Computed values

We ran r2SCAN+D3(BJ) on magnesium copper oxide (Mg3CuO4) (Pm-3m, #221) (remark: doubtful: it includes the strain energy of another functional's geometry) and found that its ΔH_mix relative to MgO (Fm-3m) and CuO (Fm-3m) is -20.20 meV atom⁻¹.